First-principles data

Q: What does r2SCAN give for TaPtZn [P-62m]?
A: The states at the Fermi level is 0.45 per eV per atom.

Task: estimate the r2SCAN+rVV10 shifted to the HSE06 gap result for W$_3$MoSe$_2$S$_6$ [#156].
Answer: refractive index at long wavelengths 3.42, electronic permittivity 11.7, refractive index at 589 nm 4.30, birefringence at long wavelengths 0.734, birefringence at 589 nm 1.611 and onset of direct absorption at 1 per μm 1.97 eV

Q: What does r2SCAN give for VPd$_2$Au$_2$ [#139]?
A: The mean Bader basin volume (V) is 10.5 Å³, the mean Bader basin volume (Pd) is 16.7 Å³ and the mean Bader basin volume (Au) is 17.5 Å³.

Q: What does r2SCAN give for Ti$_2$Co$_2$Cu$_2$GaAl [#115]?
A: The elastic constant (C11) is 289 GPa, the elastic constant (C12) is 52.7 GPa, the elastic constant (C13) is 123 GPa, the elastic constant (C33) is 216 GPa, the elastic constant (C44) is 118 GPa and the elastic constant (C66) is 46.5 GPa.

Task: estimate the r2SCAN result for Ti$_5$Ru [#123].
Answer: formation energy -0.2 eV/atom

Task: estimate the r2SCAN+U result for FeSO4 [Pnma].
Answer: largest spin moment within a sphere 3.44 μB, mean spin splitting in the top 1 eV of filled states 0.002 eV and mean spin splitting in the bottom 1 eV of empty states 0.003 eV
When FeSO4 (CrVO4 type, Cmcm) is measured, the ordered moment is 4.1 μB (for Fe).

Q: What does r2SCAN give for SrCa$_3$Zn$_4$ [#123]?
A: The interband ε2 (0.5 eV) is 74, the interband ε2 (0.75 eV) is 21, the interband ε2 (1 eV) is 10, the interband ε2 (1.25 eV) is 6.6, the interband ε2 (1.5 eV) is 5.3 and the interband ε2 (2 eV) is 12.

Q: What does r2SCAN give for RbKSiTeS$_2$ [#12]?
A: The r2SCAN gap without the coupling is 2.50 eV.